Calculated properties

## IrCrTi2 in P4/mmm, neutral Ir antisite on the Ti site, 32-atom simulation cell
r2SCAN+rVV10 results
remark: doubtful: the cells may be in different spin or electronic states, so their differences needn't come from the stated change
N(E) within ~0.4 eV of E_F: 0.622 states/eV per atom
total spin moment per cell: 6.332 μ_B

## Ga2FeZr6 in P-62m, Ge at the Ga position, 1/6 substitution
r2SCAN results
N(E) within ~0.4 eV of E_F: 0.986 states/eV per atom

## SnAu4Ca3 in R-3m
PBEsol results
N(E) within ~0.4 eV of E_F: 0.397 states/eV per atom

## FeSb2O6 in P4_2/mnm
HSE06 results
N(E) within ~0.4 eV of E_F: 0.089 states/eV per atom
spin polarization P close to the Fermi level: -94.24 %
maximum local spin moment: 3.597 μ_B